## AgCuLi6Fe2 [Cm]
DFT-PBEsol results
ΔHf: 0.13 eV per atom

## LiLaSrSTe2 [Cmcm]
DFT (r2SCAN) results
ΔHf: -1.89 eV per atom

## InZnPTe [R3m]
DFT-PBEsol results
ΔHf: -0.30 eV per atom

## Ag3Au2Y3 [P-62m]
DFT (r2SCAN) results
ΔHf: -0.59 eV per atom

## Y3PtCd2 [P-3m1]
SevenNet-0 (machine-learned potential) results
ΔHf: -0.63 eV per atom

## SnAg2SrS3Se [P21]
DFT (r2SCAN) results
ΔHf: -0.86 eV per atom

## InRhFeHf [P-42m]
hybrid DFT (HSE06) results
remark: doubtful: it includes the strain energy of another functional's geometry
ΔHf: -0.37 eV per atom

## AuTa [Cmme]
OFR2 results
ΔHf: -0.11 eV per atom

## Ga4Pt2Mg3 [C2/m]
BEEF-vdW results
ΔHf: -0.51 eV per atom

## Ti3S4Te2 [P3m1]
HSE06+D3(BJ) results
remark: doubtful: it includes the strain energy of another functional's geometry
ΔHf: -1.30 eV per atom

## WNb2ZrSe8 [Pmm2]
r2SCAN+rVV10 results
ΔHf: -0.95 eV per atom

## CoPt2Mn [I4/mmm]
SevenNet-l3i5 (machine-learned potential) results
remark: not the ground state
ΔHf: -0.25 eV per atom

## RhMoTi2 [Fm-3m]
DFT (r2SCAN) results
ΔHf: -0.55 eV per atom

## Sn2Cd2SiO8 [C2/m]
DFT (r2SCAN) results
ΔHf: -1.75 eV per atom

## Au3Cd4 [I4/mmm]
PET-OMat-S (machine-learned potential) results
ΔHf: -0.13 eV per atom

## ScBi2S4Cl [C2/m]
DFT-PBEsol results
ΔHf: -1.02 eV per atom

## Nb3Se [Pm-3n]
DFT (r2SCAN) results
ΔHf: -0.23 eV per atom

## Ni6Sc2B [Fm-3m]
DFT-PBEsol results
ΔHf: -0.53 eV per atom

## GaPt2Zr [P42/mmc]
SevenNet-0 (machine-learned potential) results
ΔHf: -0.83 eV per atom

## Ti2FeIr2CuGa2 [P-4m2]
MACE-MPA-0 (machine-learned potential) results
ΔHf: -0.52 eV per atom

## Ni4RuCo3 [P4/mmm]
MACE-MPA-0 (machine-learned potential) results
ΔHf: 0.08 eV per atom

## Mg3Y3RhAgAu [P-6]
hybrid DFT (HSE06) results
remark: doubtful: it includes the strain energy of another functional's geometry
ΔHf: -0.61 eV per atom

## CdCaBaAs2 [Cmc21]
hybrid DFT (HSE06) results
ΔHf: -1.13 eV per atom

## Ti3SiO [Pm-3m]
SevenNet-0 (machine-learned potential) results
ΔHf: -1.46 eV per atom